Within HSE, AlYN2 in No. 33 is found to have an electron Fermi-surface complexity factor calculated with the HSE06 hybrid functional of 1.8, a HSE06 electron effective mass along the lightest direction of 0.57 mₑ, a HSE06 conduction-band effective mass in the heavy-mass direction of 1.19 mₑ, a min[E_CB2(k) − E_CB1(k)] for k near the CBM (HSE06) of 0.54 eV, an assured electron Fermi-surface complexity factor N_v*K* at the HSE06 level of 1.8 and an assured HSE06 electron DOS effective mass of 1.27 mₑ.
Within HSE, MgTiN2 in R-3m is found to have an electron Fermi-surface complexity factor calculated with the HSE06 hybrid functional of 4.3, a HSE06 electron effective mass along the lightest direction of 0.42 mₑ, a HSE06 conduction-band effective mass in the heavy-mass direction of 0.53 mₑ, a min[E_CB2(k) − E_CB1(k)] for k near the CBM (HSE06) of 2.73 eV, an assured electron Fermi-surface complexity factor N_v*K* at the HSE06 level of 4.3 and an assured HSE06 electron DOS effective mass of 1.20 mₑ.
InP3O9 in No. 9 was studied in HSE, where its electron Fermi-surface complexity factor calculated with the HSE06 hybrid functional equals 1, its HSE06 electron effective mass along the lightest direction equals 0.57 mₑ, its HSE06 conduction-band effective mass in the heavy-mass direction equals 0.63 mₑ, its min[E_CB2(k) − E_CB1(k)] for k near the CBM (HSE06) equals 1.36 eV, its assured electron Fermi-surface complexity factor N_v*K* at the HSE06 level equals 1 and its assured HSE06 electron DOS effective mass equals 0.59 mₑ.
Within HSE, Cd3SrO4 in No. 65 is found to have an electron Fermi-surface complexity factor calculated with the HSE06 hybrid functional of 1, a HSE06 electron effective mass along the lightest direction of 0.21 mₑ, a HSE06 conduction-band effective mass in the heavy-mass direction of 0.21 mₑ, an assured electron Fermi-surface complexity factor N_v*K* at the HSE06 level of 1, an assured HSE06 electron DOS effective mass of 0.20 mₑ and a HSE06 minimum same-k energy spacing from the lowest conduction band to the next near the conduction band minimum (up to 5 eV) of 4.62 eV.
Ga2Sr3O6 in No. 139 was studied in HSE, where its electron Fermi-surface complexity factor calculated with the HSE06 hybrid functional equals 1.1, its HSE06 electron effective mass along the lightest direction equals 0.32 mₑ, its HSE06 conduction-band effective mass in the heavy-mass direction equals 0.91 mₑ, its min[E_CB2(k) − E_CB1(k)] for k near the CBM (HSE06) equals 1.54 eV, its assured electron Fermi-surface complexity factor N_v*K* at the HSE06 level equals 1.1 and its assured HSE06 electron DOS effective mass equals 0.43 mₑ.
Within HSE, Zr4Bi2O11 in No. 15 is found to have an electron Fermi-surface complexity factor calculated with the HSE06 hybrid functional of 0.9, a HSE06 electron effective mass along the lightest direction of 0.74 mₑ, a HSE06 conduction-band effective mass in the heavy-mass direction of 1.59 mₑ, a min[E_CB2(k) − E_CB1(k)] for k near the CBM (HSE06) of 0.06 eV, an assured electron Fermi-surface complexity factor N_v*K* at the HSE06 level of 0.9 and an assured HSE06 electron DOS effective mass of 1.08 mₑ.
Within HSE, LaP3O9 in No. 20 is found to have an electron Fermi-surface complexity factor calculated with the HSE06 hybrid functional of 1, a HSE06 electron effective mass along the lightest direction of 0.54 mₑ, a HSE06 conduction-band effective mass in the heavy-mass direction of 0.63 mₑ, a min[E_CB2(k) − E_CB1(k)] for k near the CBM (HSE06) of 0.33 eV, an assured electron Fermi-surface complexity factor N_v*K* at the HSE06 level of 1 and an assured HSE06 electron DOS effective mass of 0.57 mₑ.
Within HSE, TaAsO4 in Pnna is found to have an electron Fermi-surface complexity factor calculated with the HSE06 hybrid functional of 2.4, a HSE06 electron effective mass along the lightest direction of 0.89 mₑ, a HSE06 conduction-band effective mass in the heavy-mass direction of 1.70 mₑ, a min[E_CB2(k) − E_CB1(k)] for k near the CBM (HSE06) of 0.00 eV, an assured electron Fermi-surface complexity factor N_v*K* at the HSE06 level of 1.1 and an assured HSE06 electron DOS effective mass of 0.94 mₑ.